DFT results

Crystal  Space group  System  Method  Remark  Result
(011) monoclinic SrBON surface  P2_1/c  SrN-terminated, with SrO beneath  r2SCAN meta-GGA  -  surface energy γ 1.04 J m-2
beta-silicon nitride  P6_3/m  pair made of substitutional Ge on the Si site and a Si antisite on the N site  HSE06 hybrid DFT  Ge_Si–Si_N can rearrange into a lower defect; shallow levels aren't counted  highest stable charge state q_max 3 e